| Crystal | Symmetry | Theory | Remark | Electron effective mass m* [m_e] |
|---|---|---|---|---|
| titanium platinum tin silicide (Ti₄Pt₄Sn₃Si) | Pmm2, no. 25 | PBEsol | doubtful | 0.65 |
| potassium lithium phosphide (KLi₂P) | R3m, no. 160 | r²SCAN | - | 0.27 |
| strontium cadmium fluoride (SrCd₂F₆) | P-31m, no. 162 | optB88-vdW | - | 0.55 |
| mercury zinc sulfide (HgZnS₂) | Pmn2₁, no. 31 | r²SCAN | - | 0.11 |
| CaSrNBr | P6₃mc, no. 186 | r²SCAN | - | 0.72 |
| strontium silver arsenide (Sr₂AgAs) | Fm-3m, no. 225 | HLE16 | - | 0.20 |
| KNbO2 | R3m | vdW-DF-cx | - | 0.72 |
| MgSnN2 | I41/amd | SG4 | - | 0.18 |
| In2Al5As7 | I-4m2 | r²SCAN | - | 0.17 |
| indium gallium aluminum phosphide (In₄GaAl₃P₈) | I-4m2, no. 119 | r²SCAN | - | 0.20 |
| cadmium aluminum telluride (CdAl₂Te₄) | P-42m, no. 111 | r²SCAN | - | 0.23 |
| potassium iridium oxide (KIrO₂) | P6₃/mmc, no. 194 | LDA | - | 1.10 |
| Mg₄SiGeO₈ | F-43m, no. 216 | r²SCAN | - | 0.38 |
| magnesium mercury sulfide (MgHg₄S₅) | I-4m2, no. 119 | BLYP+D3(BJ) | - | 0.05 |
| gold gallium sulfide (AuGaS₂) | R-3m, no. 166 | SG4 | - | 0.24 |
| Bi3InSe3Te3 | R3m | r²SCAN+rVV10 | - | 0.21 |
| Ba2ScTaO6 | P4/mmm | r²SCAN | - | 0.63 |
| Cd₄Mg₂Se₅Te | P3m1, no. 156 | MGGAC | - | 0.20 |
| half-Heusler IrNbGe | F-43m, no. 216 | TASK | - | 0.25 |
| CuK₄CsO₂Se | P4/mmm, no. 123 | r²SCAN+D3(BJ)-ATM | doubtful | 0.79 |
| ScYN2 | P4/nmm | r²SCAN | doubtful | 0.23 |
| Sr3CaH8 | I4/mmm | PBEsol | doubtful: the gap is so narrow that the bands may be inverted | 0.49 |
| vanadium cadmium iodide (VCdI₄) | C2/m, no. 12 | r²SCAN | - | 0.47 |
| barium titanium niobium oxide (BaTiNb₂O₈) | P-3m1, no. 164 | r²SCAN+rVV10 | - | 1.22 |
| ZrSi₂O₆ | P-31m, no. 162 | r²SCAN | - | 1.09 |
| YHS₂ | Pmn2₁, no. 31 | r²SCAN+D3(BJ) | - | 1.39 |
| strontium calcium zirconium nitride (SrCaZr₂N₄) | P4mm, no. 99 | LDA | doubtful | 0.30 |
| Cd4Al2PNO4 | Cm | TASK | - | 0.24 |
| MgHe2TiF6 | Fm-3m | PBEsol | doubtful | 5.64 |
| AuSbO₄ | C2/c, no. 15 | rVV10 | - | 0.81 |
| PbAgTeF | P4/nmm, no. 129 | mBJ | - | 0.33 |
| PbP₂O₆ | C2/m, no. 12 | HSEsol | - | 0.60 |